When the (010) facet of monoclinic PtSeTe in P2_1/m, #11 (7.8 Å slab) is calculated with AM05 (remark: doubtful), the density of states within about 0.2 eV of the Fermi level is 0.586 states/eV per atom.
We ran TM on a neutral Al monovacancy (site 2 of 4) in trigonal ScHf3Al8 in P3m1, #156 (36-atom host supercell) and found that its density of states within about 0.4 eV of the Fermi level is 0.528 states/eV per atom.
We ran HSE06 on Pd substituting for In in cubic indium mononitride (substituted fraction x = 1/16) and found that its calculated widest gap near the Fermi level is 0.392 eV, its calculated gap between filled and empty levels is 0.392 eV, its net spin moment of the cell is 3 μB and its largest spin moment on one atom is 1.285 μB. In the lab, undoped InN (zincblende, F-43m) shows a band gap of 0.61 eV (direct).
We ran BEEF-vdW on a sheet of SrH2S2 in P-3m1 (1 layer) and found that its hole mass (harmonic mean over directions) is 0.919 m_e.
We ran HSE06 on neutral B at an interstitial site in monoclinic Pt2Cu3Al4 in P2/m, #10 (36-atom cell, μi = μi(pure element)) (remark: doubtful: it includes the strain energy of another functional's geometry) and found that its formation energy is 0.92 eV.
We ran GGA-PBEsol on the (010) surface of Mn2HfWO8 in Cmmm (3.5 Å film) (remark: not the ground state) and found that its electron affinity is 5.83 eV.
We ran GGA-PBEsol on the (100) surface of Ta4Co5 in I4/mmm (4.0 Å film) and found that its magnetic moment is 0.70 μB/atom.
When the (010) facet of orthorhombic La3Pt2NiZnSn2 in Amm2, #38 (6.5 Å slab) is calculated with r2SCAN+rVV10, the work function is 2.47 eV.